DFT results

[Bi(C3H4N2)2(H2O)6]³⁺(aq) (dodecahedral, singlet, ligand bound by 2 ring N, protonated at ring N ×2; ligand, in any protonation state: imidazole) was studied in B3LYP-D4/C-PCM with no outer waters, where its Bi–N(ring) bond length equals 2.373 Å, its shortest Bi–O(water) distance equals 2.514 Å and its d_max(Bi–OH2) equals 2.718 Å.